Simulation summary

With r2SCAN on HSE06 geometries, we obtain for F on C's site next to Ti on Si's site in 4H-SiC [P63mc] (4H polytype, charge 0, spin 1/2, on the hexagonal site of Si and the quasi-cubic site of C, about Cs symmetry, nucleus: Si with 4 C at 1.88 to 1.90 Å, 5.21 Å from the atom with the most spin, mean of 2 alike) a ∫(ρ↑ − ρ↓) dV over the atom's Voronoi cell of 0.013 electrons.
With DFT-HSE06, we obtain for a nearest-neighbor Si_Hf–Zr_Hf pair in m-hafnium oxide (charge +1, spin 1/2, about C1 symmetry, nucleus: Si with 5 O at 1.70 to 1.89 Å, part of the defect, 2.76 Å from the atom with the most spin) a ∫(ρ↑ − ρ↓) dV over the atom's Voronoi cell of -0.007 electrons, a s-projected spin magnetization within the atom's PAW sphere of -0.002 electrons, a p-projected spin magnetization within the atom's PAW sphere of -0.004 electrons and an integrated d spin density inside the atomic PAW sphere of -0.001 electrons.
Calculations on a W_Hf center in HZO (HfZrO₄) [Pc, No. 7] (polar orthorhombic phase, Hf and Zr in alternate (001) planes, charge -1, spin 3/2, about C1 symmetry, nucleus: Hf with 7 O at 2.04 to 2.24 Å, 3.42 Å from the atom with the most spin) with DD-PBE0 on HSE06 geometries yield a ∫(ρ↑ − ρ↓) dV over the atom's Voronoi cell of 0.006 electrons.
With r2SCAN on HSE06 geometries, we obtain for a Pt_Al center in sapphire (alumina) (charge -2, spin 1/2, about C1 symmetry, nucleus: Pt with 3 O at 2.01 to 2.12 Å, part of the defect and with the most spin) (remark: this charge is never the stable one) a ∫(ρ↑ − ρ↓) dV over the atom's Voronoi cell of 0.703 electrons.
Calculations on a nearest-neighbor Si_Y–Va_O pair in C-type yttrium oxide (charge 0, spin 1/2, on the Y site with 6 O at a mean 2.28 Å, about C1 symmetry, nucleus: Si with 2 O at 1.68 to 1.69 Å, part of the defect and with the most spin) with PBEsol on HSE06 geometries (remark: this charge is never the stable one) yield a ∫(ρ↑ − ρ↓) dV over the atom's Voronoi cell of 0.369 electrons.
With PBEsol on HSE06 geometries, we obtain for a Tc_Si center in beta-silicon nitride (charge +1, spin 1, about Cs symmetry, nucleus: Si with 4 N at 1.72 to 1.76 Å, 3.23 Å from the atom with the most spin, mean of 2 alike) a ∫(ρ↑ − ρ↓) dV over the atom's Voronoi cell of 0.014 electrons.
Calculations on an Ag_Ti center in rutile titanium dioxide (charge -2, spin 1/2, about C2h symmetry, nucleus: Ag with 6 O at 2.10 to 2.30 Å, part of the defect and with the most spin) with DD-PBE0 on HSE06 geometries yield a ∫(ρ↑ − ρ↓) dV over the atom's Voronoi cell of 0.492 electrons.
With DFT-HSE06, we obtain for a nearest-neighbor Sc_Zr–Hᵢ pair in baddeleyite (zirconia) (charge -1, spin 1/2, about C1 symmetry, nucleus: Zr with 7 O at 2.13 to 2.26 Å, with the most spin) (remark: this charge is never the stable one) a ∫(ρ↑ − ρ↓) dV over the atom's Voronoi cell of 0.357 electrons, a s-projected spin magnetization within the atom's PAW sphere of 0.029 electrons, a p-projected spin magnetization within the atom's PAW sphere of -0.001 electrons, an integrated d spin density inside the atomic PAW sphere of 0.274 electrons and a f component of the site's PAW-sphere spin magnetisation of 0.001 electrons.
With PBEsol on HSE06 geometries, we obtain for a Nb_Ga center in cubic gallium phosphide (charge +1, spin 1/2, about D2d symmetry, nucleus: P with 3 Ga at 2.39 to 2.41 Å and 1 Nb at 2.42 Å, 2.42 Å from the atom with the most spin, mean of 4 alike) a ∫(ρ↑ − ρ↓) dV over the atom's Voronoi cell of 0.018 electrons.
With DFT-HSE06, we obtain for interstitial C in diamond-cubic Ge [Fd-3m] (at the measured lattice, charge +1, spin 1/2, about C2v symmetry, nucleus: Ge with 1 C at 1.86 Å and 2 Ge at 2.39 Å, 1.86 Å from the atom with the most spin) a ∫(ρ↑ − ρ↓) dV over the atom's Voronoi cell of -0.006 electrons, a s-projected spin magnetization within the atom's PAW sphere of -0.005 electrons, a p-projected spin magnetization within the atom's PAW sphere of -0.019 electrons and an integrated d spin density inside the atomic PAW sphere of 0.016 electrons.
With PBEsol on HSE06 geometries, we obtain for a Bi_Si center in disilicon dinitride oxide (Si₂N₂O) [Cmc2₁, No. 36] (charge 0, spin 1/2, about C1 symmetry, nucleus: Bi with 1 O at 2.10 Å and 3 N at 2.10 to 2.12 Å, part of the defect, 2.1 Å from the atom with the most spin) a ∫(ρ↑ − ρ↓) dV over the atom's Voronoi cell of 0.210 electrons.
Calculations on a Ge_La center in hexagonal lanthanum oxide [P-3m1, No. 164] (charge 0, spin 1/2, about C3v symmetry, nucleus: La with 7 O at 2.35 to 2.67 Å, 3.48 Å from the atom with the most spin, mean of 3 alike) with PBEsol on HSE06 geometries (remark: this charge is never the stable one) yield a ∫(ρ↑ − ρ↓) dV over the atom's Voronoi cell of 0.008 electrons.